compound, functional, remark, result
RhSi(100) (P2₁3)/TeO₃(101̄1) (R3̄c) interface, r2SCAN+rVV10 with HSE06 band edges, this method failed a lab check: a barrier's change between two metals on one substrate, electron barrier -0.31 eV; hole barrier 3.46 eV
Ge(001)/LaPd₃ interface, r2SCAN with HSE06 band edges, this method failed its lab check, electron barrier 0.43 eV; hole barrier 0.22 eV
"Si(001)/Nb₅Si₃ interface, with In segregated at the interface", r2SCAN with HSE06 band edges, this method failed its lab check, electron barrier 0.52 eV; hole barrier 0.59 eV
ZnTiO₃(0001) covered by In(101), r2SCAN+rVV10 with HSE06 band edges, -, electron barrier 1.65 eV
Pa(110) (I4/mmm)/Ga₂O₃(100) (C2/m) interface, r2SCAN+rVV10 with HSE06 band edges, this method failed a lab check: a barrier's change between two metals on one substrate, electron barrier -0.03 eV; hole barrier 4.20 eV
"Si(111)/TiSi interface, with In segregated at the interface", r2SCAN with HSE06 band edges, this method failed its lab check, electron barrier 0.51 eV; hole barrier 0.61 eV
Mo(100) (Im3̄m)/LiC(101) (Immm) interface, r2SCAN+rVV10 with HSE06 band edges, this method failed a lab check: a barrier's change between two metals on one substrate, electron barrier 0.41 eV; hole barrier 4.23 eV
Rh(111) on ZnAl2O4(001) (spinel structure), r2SCAN+rVV10 with HSE06 band edges, -, electron barrier 2.90 eV
Ga₂AsSb(001)/RuAl interface, r2SCAN with HSE06 band edges, this method failed a lab check: a barrier's change between two contacts on one III–V crystal; this method failed a lab check: a barrier's change between two nitrides or other such compounds on Si or Ge, electron barrier 0.23 eV; hole barrier 0.18 eV
CdZnTe₂(110)/Zr₂Ni interface, r2SCAN with HSE06 band edges, this method failed its lab check, electron barrier 0.49 eV; hole barrier 0.99 eV
NbN(101̄0) (P6̄m2)/In₄Se₃(010) (Pnnm) interface, r2SCAN+rVV10 with HSE06 band edges, this method failed a lab check: a barrier's change between two metals on one substrate, electron barrier 0.83 eV; hole barrier -0.21 eV
Ir(111) on Bi2O3(−101) (bismite structure), r2SCAN+rVV10 with HSE06 band edges, -, electron barrier 1.93 eV
AlN(0001)/Ag₃Sn interface, r2SCAN with HSE06 band edges, this method failed its lab check, electron barrier 2.02 eV; hole barrier 3.59 eV
TaC(100) (Fm3̄m)/CaSc₂O₄(001) (Pnma) interface, r2SCAN+rVV10 with HSE06 band edges, this method failed a lab check: a barrier's change between two metals on one substrate, electron barrier 1.34 eV; hole barrier 3.86 eV
CuSe₂(101) (Pnnm)/MgGeAs₂(001) (I4̄2d) interface, r2SCAN+rVV10 with HSE06 band edges, this method failed a lab check: a barrier's change between two metals on one substrate, electron barrier 1.12 eV; hole barrier 0.39 eV
ZrC(100) (Fm3̄m)/SrBiO₃(010) (P2₁/c) interface, r2SCAN+rVV10 with HSE06 band edges, this method failed a lab check: a barrier's change between two metals on one substrate, electron barrier 0.68 eV; hole barrier 0.41 eV